| Formula | Space group | Case | experimental value | Theory | Remark | Ionization potential [eV] |
|---|---|---|---|---|---|---|
| rhombohedral In₄AlP₃As₂ | R3m | (112̄0)-oriented surface, 6.3 Å thick layer | - | PBE | - | 5.19 |
| rhombohedral ReAg₂Cl₆ | R3̄ | isolated sheet, 2-layer slab | - | r²SCAN+rVV10 | - | 6.72 |
| 15R-ZnS | R3m | (11-20) surface, 5.8 Å film | ZnS (phase not stated): ionisation energy 7.6 eV | PBE | - | 6.15 |
| monoclinic WMoSe₄ | C2/m | isolated sheet, 2-layer slab | - | PBE+D3(BJ) | - | 5.00 |
| hexagonal PbS | P6₃mc | (101̄0)-oriented surface, 14.2 Å thick layer | PbS (Fm-3m): ionisation energy 5 eV (photoemission threshold) | r²SCAN | - | 4.99 |
| GeSnO4 | Cmmm | (010) surface, 13.1 Å film | - | PBE | - | 7.40 |
| rhombohedral B₆P | R3̄m | (0001)-oriented surface, 7.9 Å thick layer | - | HSE06 | - | 6.04 |
| Cd₂I₂BrCl | - | isolated sheet | - | PBE0@PBE | - | 7.42 |
| trigonal In₂SeS | P3̄m1 | isolated sheet, 2-layer slab | - | PBE+D3(BJ) | - | 5.78 |
| orthorhombic Si₂N₂O | Cmc2₁ | (1 1 0)-oriented surface, 14.0 Å thick layer | - | LDA | - | 6.96 |
| monoclinic ZrTiO₄ | P2/c | (0 1 0)-oriented surface, 11.0 Å thick layer | - | PBEsol | - | 5.82 |
| rhombohedral In₂TeSe | R3m | isolated sheet, 2-layer slab | - | r²SCAN+D3(BJ) | doubtful | 5.29 |
| Cd3SSeTe | Imm2 | (100) surface, 8.9 Å film | - | PBE | - | 5.44 |
| wurtzite SiGe | P6₃mc | (101̄0)-oriented surface, 16.9 Å thick hydrogen-passivated film | - | PBEsol | - | 4.26 |
| rhombohedral LiScTe₂ | R3m | (112̄0)-oriented surface, 4.6 Å thick layer | - | PBEsol | - | 5.64 |
| monoclinic WSSe | Cm | isolated sheet, 2-layer slab | - | PBE+D3(BJ) | doubtful | 4.43 |
| Sn2SSe3 | Pc | sheet, 1 layer | - | LDA | doubtful | 6.28 |
| LaZnSbO | - | slab cut parallel to the (100) plane, ≈8-Å-thick layer with the outermost Sb substituted by P, indices in the ordered crystal's lattice basis | - | HSE06 | - | 3.09 |
| α-PbO2-type SnO2 | Pbcn | (100) surface, 9.5 Å film | SnO2 (P42/mnm): ionisation energy 8.6 eV | HSE06@PBE | - | 9.28 |
| orthorhombic HfSnS₄ | Imma | (1 1 0)-oriented surface, 7.7 Å thick layer | - | PBEsol | - | 6.19 |
| zincblende SnC | - | (1 1 0)-oriented surface, 7.1 Å thick hydrogen-passivated film | - | PBE+D3(BJ) | - | 4.58 |
| tetragonal NaLuO₂ | I4₁/amd | (0 0 1)-oriented surface, 10.1 Å thick layer | - | PW91 | - | 4.29 |
| PbZrS2F2 | - | sheet | - | PBEsol | doubtful | 6.72 |
| tetragonal AlInN₂ | P4/mmm | (1 1 0)-oriented surface, 8.8 Å thick layer | - | RPBE | - | 3.61 |